Calculated properties

* AlAs (F-43m), in shear on (111) along [-1-12], other stresses relaxed: r2SCAN (remark: this method missed its lab check; in r2SCAN an instability sets in before the peak) theoretical strength in shear τ_th (first local maximum of the Cauchy stress) 12.5 GPa, normalized ideal shear strength τ_max/G 0.344
* Ru (Fm-3m), under a constant hydrostatic pressure of 4 GPa, in shear on (111) along [11-2], other stresses relaxed, stress and strain counted from the hydrostatic state: r2SCAN (remark: not checked against measurements; in r2SCAN an instability sets in before the peak) theoretical strength in shear τ_th (first local maximum of the Cauchy stress) 24.7 GPa, γ_eng at τ_peak 21 %
* CoSn (#191), CoSn-type structure, in shear on (0001) along [-12-10], other stresses relaxed: RPBE (remark: the same calculation in r2SCAN missed its lab check) theoretical strength in shear τ_th (first local maximum of the Cauchy stress) 10.2 GPa
* RuO2 (#136), rutile-type structure, in shear on (001) along [010], other stresses relaxed: PBEsol (remark: the same calculation in r2SCAN missed its lab check) theoretical strength in shear τ_th (first local maximum of the Cauchy stress) 32.7 GPa